Calculated properties

We ran r²SCAN on HSE06 geometries on a Sc–Si defect pair (Sc_{Hf}–Si_{Hf}) in baddeleyite-type HfO2 (charge 0, spin 1/2, about C1 symmetry, nucleus: Hf with 7 O at 2.03 to 2.25 Å, 2.21 Å from the atom with the most spin) (remark: a lower, rearranged state exists) and found that its site spin magnetisation (Voronoi-cell integration) is -0.014 electrons.
When an Au–S defect pair (Au_{Si}–S_{Si}) in c-Si (charge +1, spin 1, about C3v symmetry, nucleus: Si with 4 Si at 2.34 to 2.36 Å, 3.85 Å from the atom with the most spin, mean of 6 alike) is calculated with PBEsol on HSE06 geometries (remark: the ground state is unsure), the site spin magnetisation (Voronoi-cell integration) is 0.045 electrons.
We ran r²SCAN on HSE06 geometries on Re substituting for Si in 4H-SiC (P6_3mc) (4H polytype, charge +1, spin 1, on the quasi-cubic site of Si, about C3v symmetry, nucleus: C with 4 Si at 1.87 to 1.89 Å, 4.38 Å from the atom with the most spin, mean of 6 alike) and found that its site spin magnetisation (Voronoi-cell integration) is 0.005 electrons.
We ran r²SCAN on HSE06 geometries on a B–Mg defect pair (B_{C}–Mg_{C}) in cubic diamond (C) (charge 0, spin 1/2, about Cs symmetry, nucleus: C with 4 C at 1.53 to 1.55 Å, 2.34 Å from the atom with the most spin, mean of 2 alike) and found that its site spin magnetisation (Voronoi-cell integration) is 0.038 electrons.
When a La–N defect pair (La_{Hf}–N_{O}) in ordered Hf0.5Zr0.5O2 (Pc) (polar orthorhombic phase, Hf and Zr in alternate (001) planes, charge +1, spin 1/2, on the O site with 2 Hf and 2 Zr at a mean 2.19 Å, about C1 symmetry, nucleus: Hf with 6 O at 1.97 to 2.27 Å and 1 N at 2.15 Å, 2.15 Å from the atom with the most spin) is calculated with HSE06 (remark: this charge is never the stable one), the site spin magnetisation (Voronoi-cell integration) is -0.006 electrons, the l = 1 component of the spin population in the atom's PAW sphere is -0.001 electrons and the Nd↑ − Nd↓ in the atom's PAW sphere is -0.007 electrons.
We ran HSE06 on a Nb–vacancy defect pair (Nb_{Zr}–V_{O}) in monoclinic ZrO2 (P2_1/c) (charge -1, spin 1, on the O site with 4 Zr at a mean 2.21 Å, about C1 symmetry, nucleus: Zr with 6 O at 2.08 to 2.20 Å, 3.31 Å from the atom with the most spin) and found that its site spin magnetisation (Voronoi-cell integration) is 0.043 electrons, its PAW-sphere s spin population of the atom is 0.001 electrons and its Nd↑ − Nd↓ in the atom's PAW sphere is 0.027 electrons.
We ran r²SCAN on HSE06 geometries on a Ga–H defect pair (Ga_{Si}–H_{i}) in zinc-blende Si0.5Ge0.5 (an ordered alloy, charge -1, spin 1/2, about Cs symmetry, nucleus: Ge with 1 H at 1.72 Å, 2 Si at 2.36 Å and 1 Ga at 2.40 Å, 3.29 Å from the atom with the most spin) (remark: this charge is never the stable one; probably depends on the cell's size) and found that its site spin magnetisation (Voronoi-cell integration) is 0.128 electrons.
When Sb substituting for Y in C-type Y2O3 (charge -3, spin 1/2, on the Y site with 6 O at a mean 2.28 Å, about C2 symmetry, nucleus: Sb with 2 O at 2.15 to 2.16 Å, part of the defect and with the most spin) is calculated with HSE06 (remark: this charge is never the stable one), the site spin magnetisation (Voronoi-cell integration) is 0.511 electrons, the PAW-sphere s spin population of the atom is -0.003 electrons, the l = 1 component of the spin population in the atom's PAW sphere is 0.276 electrons, the Nd↑ − Nd↓ in the atom's PAW sphere is 0.010 electrons and the Nf↑ − Nf↓ in the atom's PAW sphere is 0.002 electrons.
We ran DD-PBE0 on HSE06 geometries on a Ti–H defect pair (Ti_{Ga}–H_{i}) in monoclinic Ga2O3 (charge +1, spin 1/2, on the Ga site with 6 O at a mean 2.00 Å, about C1 symmetry, nucleus: Ti with 6 O at 1.95 to 2.21 Å, part of the defect and with the most spin) and found that its site spin magnetisation (Voronoi-cell integration) is 0.910 electrons.
When an Y–Y defect pair (Y_{Al}–Y_{Al}) in α-Al2O3 (charge -1, spin 1/2, about C1 symmetry, nucleus: Y with 7 O at 2.08 to 3.05 Å, part of the defect and with the most spin) is calculated with r²SCAN on HSE06 geometries, the site spin magnetisation (Voronoi-cell integration) is 0.292 electrons.
When Hf on Si's site next to Zr on Si's site in α-quartz SiO2 (P3221) (charge +1, spin 1/2, about C1 symmetry, nucleus: Si with 4 O at 1.59 to 1.63 Å, 3.53 Å from the atom with the most spin) is calculated with PBEsol on HSE06 geometries, the site spin magnetisation (Voronoi-cell integration) is 0.000 electrons.
We ran r²SCAN on HSE06 geometries on Co substituting for Mg in MgO (Fm-3m) (charge -1, spin 1, about Oh symmetry, nucleus: Co with 6 O at 2.21 Å, part of the defect and with the most spin) and found that its site spin magnetisation (Voronoi-cell integration) is 1.884 electrons.
We ran DD-PBE0 on HSE06 geometries on Fe substituting for La in hexagonal La2O3 (charge +2, spin 7/2, about Cs symmetry, nucleus: Fe with 4 O at 1.91 Å, part of the defect and with the most spin) and found that its site spin magnetisation (Voronoi-cell integration) is 4.172 electrons.
We ran PBEsol on HSE06 geometries on a Mn–S defect pair (Mn_{Ga}–S_{N}) in hexagonal GaN (charge +1, spin 2, about Cs symmetry, nucleus: Ga with 4 N at 1.94 to 1.98 Å, 3.13 Å from the atom with the most spin, mean of 2 alike) and found that its site spin magnetisation (Voronoi-cell integration) is 0.006 electrons.
When a Ga–S defect pair (Ga_{As}–S_{As}) in cubic GaAs (charge 0, spin 1/2, about C1 symmetry, nucleus: As with 4 Ga at 2.45 to 2.49 Å, 3.94 Å from the atom with the most spin) is calculated with PBEsol on HSE06 geometries (remark: sensitive to the k-mesh), the site spin magnetisation (Voronoi-cell integration) is 0.059 electrons.
When a N–Zn defect pair (N_{O}–Zn_{Sn}) in rutile SnO2 (P4_2/mnm) (charge -2, spin 1/2, about C2v symmetry, nucleus: Sn with 5 O at 2.07 to 2.10 Å and 1 N at 2.08 Å, 2.08 Å from the atom with the most spin, mean of 2 alike) is calculated with HSE06, the site spin magnetisation (Voronoi-cell integration) is -0.004 electrons, the PAW-sphere s spin population of the atom is -0.011 electrons, the l = 1 component of the spin population in the atom's PAW sphere is -0.008 electrons, the Nd↑ − Nd↓ in the atom's PAW sphere is 0.005 electrons and the Nf↑ − Nf↓ in the atom's PAW sphere is 0.005 electrons.
We ran r²SCAN on HSE06 geometries on Mn substituting for Ga in zinc-blende GaP (charge 0, spin 2, about C3v symmetry, nucleus: Mn with 4 P at 2.40 to 2.42 Å, part of the defect and with the most spin) and found that its site spin magnetisation (Voronoi-cell integration) is 4.229 electrons.